Calculated properties

At the r²SCAN level, Mn(Cr) in CrCo3 (space group Pm-3m) (1 in 8) (remark: doubtful) shows a density of states N(E) averaged over approximately E_F ± 0.4 eV of 0.912 states/eV per atom, a spin polarization around the Fermi energy of -22.24 %, a M_tot per cell of 40.15 μB and a highest spin moment of any atom of 3.616 μB.
According to MS2, Li2TlAsI6 (space group R-3) (remark: doubtful) has a m_e* of 0.55 m₀.
According to HSE06, a (010)-oriented NiCu5 surface (space group Amm2) (3.8 Å film) has a magnetic moment of 0.11 μB per atom.
According to r2SCAN+rVV10, a neutral W interstitial in 2H-WTe2 (space group P63/mmc) (24-atom cell) has a maximum host-atom displacement of 1.527 angstrom.